Simulation summary

[r2SCAN+rVV10 and r2SCAN] ordered SnSe1.5S0.5 [Pm, No. 6]: elastic constant C46 = -1.0 GPa
[r2SCAN+rVV10 and r2SCAN] Al5Sb3Te3 [Pmm2]: elastic constant C11 = 87.3 GPa, elastic constant C12 = 13.2 GPa, elastic constant C13 = 28.0 GPa, elastic constant C22 = 86.1 GPa, elastic constant C23 = 28.6 GPa, elastic constant C33 = 60.7 GPa
[r2SCAN] LaInO3 [P63cm, No. 185]: elastic constant C11 = 198 GPa, elastic constant C12 = 99.8 GPa, elastic constant C13 = 114 GPa, elastic constant C33 = 213 GPa, elastic constant C44 = 62.9 GPa
[r2SCAN+U and HSE06] MnInGaF6 [P312]: elastic constant C11 = 75.8 GPa, elastic constant C12 = 50.4 GPa, elastic constant C13 = 25.3 GPa, elastic constant C33 = 34.8 GPa, elastic constant C44 = 9.8 GPa, elastic constant C15 = 3.9 GPa
[r2SCAN] Zn2OS [I-42d]: elastic constant C11 = 134 GPa, elastic constant C12 = 93.2 GPa, elastic constant C13 = 95.1 GPa, elastic constant C33 = 141 GPa, elastic constant C44 = 61.5 GPa, elastic constant C66 = 52.4 GPa
[r2SCAN] Ti3SnO8 [P2, No. 3]: elastic constant C44 = 89.5 GPa, elastic constant C55 = 124 GPa, elastic constant C66 = 82.5 GPa, elastic constant C15 = -3.0 GPa, elastic constant C25 = -9.7 GPa, elastic constant C35 = 0.7 GPa
[r2SCAN+rVV10 and r2SCAN] In5As3Se3 [Pmm2, No. 25]: elastic constant C11 = 81.7 GPa, elastic constant C12 = 14.0 GPa, elastic constant C13 = 28.3 GPa, elastic constant C22 = 78.7 GPa, elastic constant C23 = 28.7 GPa, elastic constant C33 = 51.5 GPa
[r2SCAN] SrGeS2 [Pm, No. 6]: elastic constant C11 = 77.1 GPa, elastic constant C12 = 38.3 GPa, elastic constant C13 = 25.4 GPa, elastic constant C22 = 80.5 GPa, elastic constant C23 = 27.0 GPa, elastic constant C33 = 96.0 GPa
[r2SCAN+rVV10 and r2SCAN] ordered Hg0.5Zn0.5Te [P-4m2, No. 115]: elastic constant C11 = 76.3 GPa, elastic constant C12 = 26.1 GPa, elastic constant C13 = 40.6 GPa, elastic constant C33 = 63.0 GPa, elastic constant C44 = 24.4 GPa, elastic constant C66 = 11.0 GPa
[r2SCAN] Al2CO [Pna21, No. 33]: elastic constant C11 = 321 GPa, elastic constant C12 = 100 GPa, elastic constant C13 = 110 GPa, elastic constant C22 = 312 GPa, elastic constant C23 = 81.5 GPa, elastic constant C33 = 277 GPa
[r2SCAN+rVV10 and r2SCAN] Hg2CdS3 [Cc]: elastic constant C46 = -6.7 GPa
[r2SCAN] KHTeOF4 [P21, No. 4]: elastic constant C44 = 4.9 GPa, elastic constant C55 = 10.5 GPa, elastic constant C66 = 8.8 GPa, elastic constant C15 = 3.5 GPa, elastic constant C25 = 1.6 GPa, elastic constant C35 = 4.0 GPa
[r2SCAN+U and HSE06] MnAl2TiO6 [R3]: elastic constant C15 = 5.3 GPa
[r2SCAN] SrZrGe2O7 [C2, No. 5]: elastic constant C11 = 232 GPa, elastic constant C12 = 77.2 GPa, elastic constant C13 = 97.3 GPa, elastic constant C22 = 153 GPa, elastic constant C23 = 106 GPa, elastic constant C33 = 187 GPa
[r2SCAN+U and HSE06] CrVAsO6 [P42nm, No. 102]: elastic constant C11 = 338 GPa, elastic constant C12 = 207 GPa, elastic constant C13 = 171 GPa, elastic constant C33 = 489 GPa, elastic constant C44 = 148 GPa, elastic constant C66 = 249 GPa
[r2SCAN+rVV10 and r2SCAN] In2AlAsSe3 [Cm, No. 8]: elastic constant C11 = 71.3 GPa, elastic constant C12 = 10.6 GPa, elastic constant C13 = 19.1 GPa, elastic constant C22 = 85.9 GPa, elastic constant C23 = 28.1 GPa, elastic constant C33 = 74.0 GPa
[r2SCAN and HSE06] BiTiRuO6 [P312, No. 149]: elastic constant C11 = 274 GPa, elastic constant C12 = 125 GPa, elastic constant C13 = 105 GPa, elastic constant C33 = 169 GPa, elastic constant C44 = 74.3 GPa, elastic constant C15 = 21.4 GPa
[r2SCAN] monoclinic Cu2GeS3 [Cc, No. 9]: elastic constant C11 = 145 GPa, elastic constant C12 = 56.9 GPa, elastic constant C13 = 48.0 GPa, elastic constant C22 = 146 GPa, elastic constant C23 = 48.7 GPa, elastic constant C33 = 143 GPa
[r2SCAN+rVV10 and r2SCAN] Hf2Se3S3 [Pm]: elastic constant C44 = 17.9 GPa, elastic constant C55 = 7.9 GPa, elastic constant C66 = 35.2 GPa, elastic constant C15 = 0.2 GPa, elastic constant C25 = 1.3 GPa, elastic constant C35 = 2.5 GPa
[r2SCAN and HSE06] NpO2(IO3) [Pna21, No. 33]: elastic constant C44 = 58.9 GPa, elastic constant C55 = 15.9 GPa, elastic constant C66 = 21.8 GPa
[r2SCAN] Y4Al4O11 [Pm]: elastic constant C11 = 373 GPa, elastic constant C12 = 131 GPa, elastic constant C13 = 122 GPa, elastic constant C22 = 298 GPa, elastic constant C23 = 119 GPa, elastic constant C33 = 301 GPa
[r2SCAN] Pb2ZrTiO6 [Cm, No. 8]: elastic constant C46 = 9.9 GPa
[r2SCAN] K2HAsO4·6H2O [Cc, No. 9]: elastic constant C46 = 1.4 GPa
[r2SCAN] Cu2BeGeS4 [I-42m, No. 121]: elastic constant C11 = 124 GPa, elastic constant C12 = 70.3 GPa, elastic constant C13 = 70.1 GPa, elastic constant C33 = 131 GPa, elastic constant C44 = 58.6 GPa, elastic constant C66 = 58.7 GPa